DFT results

[vdW-DF-cx] MoVPt₂Se₈ (P2, no. 3), ultrathin sheet, N = 2 layers: work function = 4.88 eV
[PBEsol] LaRhNiGa₂ (100) surface (P4/nmm, no. 129), 8.5 Å slab: work function = 3.91 eV
[HISS] Pt₂Te (0001) surface (P6₃/mmc, no. 194), 8.7 Å slab: work function = 5.10 eV
[r²SCAN] TiPd, (100) film, about 11 Å thick, with Pt for the outermost Pd: work function = 4.09 eV
[r²SCAN] Ge3Se4 (C2/m), (110) surface, 3.6 Å film (remark: doubtful): work function = 4.70 eV
[vdW-DF3-opt2] Ti₂Sn, slab cut parallel to the (10-10) plane, approximately 8 Å thick, with Pb on the outermost Sn sites: work function = 4.37 eV
[SG4] CaNbIr₂Al (100) surface (I-4m2, no. 119), 6.2 Å slab: work function = 3.85 eV
[LDA] La3Ti2N6 (I4/mmm), (101) surface, 7.7 Å film: work function = 4.28 eV
[r²SCAN] Ta₅W₄Pd (101) surface (P4/mmm, no. 123), 12.7 Å slab: work function = 3.95 eV
[PBEsol] Cr₂FeAl (110) surface (F-43m, no. 216), 6.0 Å slab (remark: doubtful): work function = 4.89 eV
[LDA] MgZrPd₂, slab cut parallel to the (110) plane, approximately 9 Å thick, with Sn on the outermost Mg sites: work function = 4.22 eV
[PBEsol] Au₂Ag₇Ga₂ (110) surface (C2/m, no. 12), 9.3 Å slab: work function = 4.56 eV
[rev-vdW-DF2] ScGeSe (100) surface (P4/nmm, no. 129), 11.0 Å slab: work function = 4.59 eV
[HSE06] ScMoB₂ (010) surface (Amm2, no. 38), 9.7 Å slab: work function = 3.57 eV
[LDA] SrCaPtAu, (110) film, about 8 Å thick (remark: doubtful: the k-mesh, or the interpolation on it, may be too coarse): work function = 2.62 eV
[MS1] MoCo2 (P63/mmc), (10-10) surface, 12.0 Å film (remark: doubtful): work function = 4.54 eV
[optPBE-vdW] Ba₂AuO₄ (001) surface (I4/mmm, no. 139), 19.3 Å slab (remark: doubtful): work function = 3.39 eV
[rVV10] LaRhPdP₂ (100) surface (P4/nmm, no. 129), 8.4 Å slab: work function = 4.21 eV
[HSE06] SrCu₄Ga₄ (101) surface (I4/m, no. 87), 7.9 Å slab: work function = 4.33 eV
[r2SCAN+SOC] Ba₂SrMg (110) surface (P4mm, no. 99), 6.0 Å slab: work function = 2.40 eV
[v2-sregTM] Co₃Ga₄ (0001) surface (R-3m, no. 166), 12.8 Å slab: work function = 4.74 eV
[r²SCAN] W₄Mo₃ (11-20) surface (R3m, no. 160), 6.7 Å slab: work function = 4.79 eV
[HISS] HfTiCu (I4mm), (110) surface, 10.7 Å film: work function = 4.10 eV
[HSE06] MnFe₄PtNi₂ (010) surface (Cm, no. 8), 5.4 Å slab: work function = 3.95 eV